Calculated properties

compound, method, remark, thermodynamic threshold energy at 0 K [eV]
dissociative ionization of gaseous Pt(PF3)2 by electron impact to give Pt(PF3) + PF3⁺ + 2 e⁻, ωB97M-V//ωB97X-D3(BJ), not checked against measurements, 13.21
dissociative attachment process e + HCS → S⁻ + CH in the gas phase, B2GP-PLYP-D3(BJ)//ωB97X-D3(BJ), not checked against measurements, 3.98